DFT results

crystal  symmetry  method  result
HgIn2Te2  P2_1/m, no. 11  r2SCAN+rVV10  V/N 30.1 Å^3/atom
CaAl3  P6_3/mmc, no. 194  r2SCAN  formation energy -0.26 eV atom⁻¹
BeNiF6  R-3, no. 148  HSEsol  computed lowest direct bandgap 3.81 eV; mass per unit volume 4.16 g cm⁻³; energy relative to competing phases 126 meV per atom
Ag24In7Si  Pm-3m  r2SCAN  mass per unit volume 9.78 g cm⁻³; energy relative to competing phases 45 meV per atom; cohesive energy (E_coh) 2.83 eV atom⁻¹; total density of states (TDOS) at EF 0.32 per eV per atom